{"formula": "GaAlO3", "sg": "R3m", "case": "neutral Ga vacancy (6-fold site), 40-atom cell, from the pure elements", "xc": "PET-OMat-S (machine-learned potential)", "ΔE_f [eV]": 8.23}
{"formula": "Li2TaNbO6", "sg": "R3", "case": "neutral Nb vacancy, 40-atom cell, from the pure elements", "xc": "LDA", "remark": "doubtful: it includes the strain energy of another functional's geometry", "ΔE_f [eV]": 17.30}
{"formula": "rhombohedral BiGeSbTe4", "sg": "No. 160", "case": "neutral Ge_i, 28-atom cell, μ_i = μ_i(pure element)", "xc": "LDA", "remark": "doubtful: it includes the strain energy of another functional's geometry", "ΔE_f [eV]": 1.12}
{"formula": "rhombohedral GaInS3", "sg": "No. 155", "case": "neutral Li_i, 30-atom cell, μ_i = μ_i(pure element)", "xc": "LAK", "remark": "doubtful: it includes the strain energy of another functional's geometry", "ΔE_f [eV]": -0.54}
{"formula": "SSeW", "case": "neutral V_Se in a sheet, 36-atom cell, μ_i = μ_i(pure element)", "xc": "r2SCAN", "ΔE_f [eV]": 2.61}
{"formula": "orthorhombic ordered Ga0.6Al0.4P0.8As0.2", "sg": "No. 44", "case": "neutral V_Ga (next to 2 As and 2 P), 30-atom cell, μ_i = μ_i(pure element)", "xc": "PBE", "ΔE_f [eV]": 3.84}
{"formula": "chalcopyrite zinc germanium phosphide", "sg": "No. 122", "case": "neutral Ge_Zn, 32-atom cell, μ_i = μ_i(pure element)", "xc": "PBEsol", "remark": "doubtful", "ΔE_f [eV]": 1.98}
{"formula": "monoclinic Al6As3PSb2", "sg": "No. 8", "case": "neutral V_Al (site 2 of 6), 36-atom cell, μ_i = μ_i(pure element)", "xc": "PET-OMat-S (machine-learned potential)", "ΔE_f [eV]": 3.43}
{"formula": "triclinic Al5As6In", "sg": "No. 1", "case": "neutral V_As (site 6 of 6), 24-atom cell, μ_i = μ_i(pure element)", "xc": "PET-OMat-S (machine-learned potential)", "ΔE_f [eV]": 3.53}
{"formula": "tetragonal Ca4In2N", "sg": "No. 141", "case": "neutral C_i, 28-atom cell, μ_i = μ_i(pure element)", "xc": "r2SCAN", "remark": "doubtful: it includes the strain energy of another functional's geometry", "ΔE_f [eV]": 2.31}
{"formula": "trigonal Ga2InScSe6", "sg": "No. 164", "case": "neutral V_Se (next to 1 Ga and 3 In), 40-atom cell, μ_i = μ_i(pure element)", "xc": "PBE", "ΔE_f [eV]": 0.82}
{"formula": "trigonal C5GeSi6", "sg": "No. 157", "case": "neutral V_Si (site 1 of 3), 36-atom cell, μ_i = μ_i(pure element)", "xc": "PBEsol", "remark": "doubtful: it includes the strain energy of another functional's geometry", "ΔE_f [eV]": 2.85}
{"formula": "orthorhombic O3Pb2SSr2", "sg": "No. 42", "case": "neutral V_O (site 1 of 2), 32-atom cell, μ_i = μ_i(pure element)", "xc": "rev-vdW-DF2", "ΔE_f [eV]": 3.65}
{"formula": "orthorhombic platinum silicide", "sg": "No. 62", "case": "neutral Pt_i, 32-atom host supercell, Si-rich regime", "xc": "MACE-MPA-0 (machine-learned potential)", "ΔE_f [eV]": 3.33}
{"formula": "monoclinic silica (SiO2)", "sg": "No. 5", "case": "neutral V_O (site 4 of 5), 36-atom host supercell, O-rich regime", "xc": "PBE", "remark": "doubtful: it includes the strain energy of another functional's geometry", "ΔE_f [eV]": 5.19}
{"formula": "delta3-molybdenum mononitride", "case": "neutral N_i, 32-atom host supercell, Mo-rich regime", "xc": "PET-MAD-S 1.6 (machine-learned potential)", "ΔE_f [eV]": 7.90}
{"formula": "monoclinic Hf2N4Zr", "sg": "No. 6", "case": "neutral F_i, 28-atom cell, μ_i = μ_i(pure element)", "xc": "SevenNet-l3i5 (machine-learned potential)", "ΔE_f [eV]": -3.17}
{"formula": "rhombohedral MgMnO6Ti2", "sg": "No. 146", "case": "neutral V_Mg, 40-atom cell, μ_i = μ_i(pure element)", "xc": "PBE", "ΔE_f [eV]": 4.46}
{"formula": "Sn4S7Se", "sg": "Pm", "case": "neutral Sn interstitial, 24-atom cell, from the pure elements", "xc": "PBE+D3(BJ)", "remark": "doubtful", "ΔE_f [eV]": 0.47}
{"formula": "2H-WSe2", "sg": "P63/mmc", "case": "neutral O interstitial, 24-atom cell, W-rich", "xc": "r2SCAN", "remark": "doubtful: it includes the strain energy of another functional's geometry", "ΔE_f [eV]": 0.02}
{"formula": "trigonal ordered W0.5Mo0.5STe", "sg": "No. 156", "case": "neutral V_Mo, 24-atom cell, μ_i = μ_i(pure element)", "xc": "rev-vdW-DF2", "ΔE_f [eV]": 3.44}
{"formula": "CuS2", "sg": "Pa-3", "case": "neutral S interstitial, 24-atom cell, S-rich", "xc": "PBE", "ΔE_f [eV]": 2.64}
{"formula": "Ta3V", "sg": "P2/m", "case": "neutral V-on-Ta antisite (14-fold site), under -0.8% of biaxial strain in the (001) plane ({211} on the underlying cubic axes), 32-atom cell, Ta-rich", "xc": "PBEsol", "ΔE_f [eV]": -0.22}
{"formula": "tetragonal AsInPd5", "sg": "No. 123", "case": "neutral Pd_As, 28-atom cell, μ_i = μ_i(pure element)", "xc": "PET-OMat-S (machine-learned potential)", "ΔE_f [eV]": 2.81}